Simulation summary

At the PBE+D3(BJ) level, ZnNSe3 [C2/m] (pressure: 4.5 GPa) shows a longest Zn bond length in the first coordination shell of 2.592 Å and a volume change of -8.740 %.

At the PET-OMat-S+D3(BJ) (machine-learned potential) level, AlGa2N3 [Cmc21] (+3.6% uniaxial strain along [010], other dimensions held) shows an energy difference ΔE with respect to the unstrained lattice of 15.15 meV/atom and a uniaxial stress (tension positive) of 11.86 GPa.

At the PBEsol level, KH2PO3Te [Cm] shows a mean atomic volume of 16.3 A^3/atom.

At the PET-OMAD-S (machine-learned potential) level, Mg5ZnO6 [P31m] shows a mean atomic volume of 11.9 A^3/atom.